With r²SCAN, we obtain for the (001) surface of Cr2AgS4 (space group C2/m) (10.5 Å film) (remark: doubtful: it includes the strain energy of another functional's geometry) a surface energy per unit area of 1.38 J/m2. Calculations on a neutral vacant aluminum site (next to 5 Al, 4 Co and 1 Sc) in ScCo₄Al₈ (space group I4/mmm, tetragonal) (26-atom supercell, elemental reference states) with HSE (remark: doubtful: it includes the strain energy of another functional's geometry) yield a defect formation energy of 2.34 eV. With mBJ, we obtain for ordered Ga₀.₆₂₅Al₀.₃₇₅As₀.₈₇₅Sb₀.₁₂₅ (space group Pm, monoclinic) a theoretical maximum bandgap in the neighbourhood of the Fermi energy of 1.141 eV and a theoretical HOMO-LUMO gap of 1.141 eV. Calculations on the (11-20) surface of CdZn2Se3 (space group P3m1) (6.1 Å film) with PBE0@PBE yield a theoretical band-gap energy of 3.38 eV. With GGA-PBEsol, we obtain for a neutral Mg vacancy in Mg6Bi2N (space group Fm-3m) (36-atom cell, from the pure elements) a defect formation energy of -0.18 eV. Calculations on La₂PbO₅ (space group Pbam, orthorhombic) with GGA-PBEsol yield a B0 of 144 GPa. With vdW-DF3-opt2, we obtain for Zr₆NbBi (space group Amm2, orthorhombic) an atomic volume of 22.0 A^3/atom. With PET-OMat-S (machine-learned potential), we obtain for titanium-site sodium in NiAs-type titanium monoselenide (space group P6₃/mmc, hexagonal) (site fraction 1/18) a ΔE_sub of 0.39 eV.